Simulation summary

At the HSE06 level, Cu<sub>2</sub>GeSTeSe [P1, no. 1] (remark: doubtful: it includes the strain energy of another functional's geometry) shows an enthalpy of mixing ΔH<sub>mix</sub> from the Imm2 end members Cu<sub>2</sub>GeSSe<sub>2</sub> and Cu<sub>2</sub>GeSTe<sub>2</sub> of 11.09 meV atom⁻¹.